Computed values

At the DD-PBE0 on HSE06 geometries level, a Sr$_\text{Hf}$-Y$_\text{Hf}$ pair in polar orthorhombic HfO$_2$ in Pca2$_1$, No. 29 (charge 0, spin 1/2, about C1 symmetry, nucleus: Sr with 8 O at 2.33 to 2.86 Å, part of the defect, 2.47 Å from the atom with the most spin) (remark: a lower, rearranged state exists; the electron may be partly the host's own; the isotropic part lacks core polarization) shows an isotropic ⁸⁷Sr hyperfine coupling constant of 0.77 MHz and a b(⁸⁷Sr) (hyperfine convention A∥ = a + 2b) of -0.61 MHz.
According to HSE, a Sr$_\text{Hf}$-Ti$_\text{Hf}$ pair in ordered Hf$_{0.5}$Zr$_{0.5}$O$_2$ in Pc, No. 7 (polar orthorhombic phase, Hf and Zr in alternate (001) planes, charge -1, spin 1/2, about C1 symmetry, nucleus: Sr with 8 O at 2.33 to 3.02 Å, part of the defect, 2.33 Å from the atom with the most spin) (remark: this charge is never the stable one; the isotropic part lacks core polarization) has an isotropic ⁸⁷Sr hyperfine coupling constant of -19.4 MHz and a b(⁸⁷Sr) (hyperfine convention A∥ = a + 2b) of -6.75 MHz.
At the HSE level, the point defect Hg$_\text{Ti}$ in antiferrodistortive SrTiO$_3$ (charge -1, spin 1/2, about C1 symmetry, nucleus: Sr with 11 O at 2.54 to 2.91 Å, 3.41 Å from the atom with the most spin, mean of 2 alike) (remark: this charge is never the stable one; some of the distortion may be the host's own; the isotropic part lacks core polarization) shows an isotropic ⁸⁷Sr hyperfine coupling constant of 1.05 MHz and a b(⁸⁷Sr) (hyperfine convention A∥ = a + 2b) of 0.01 MHz.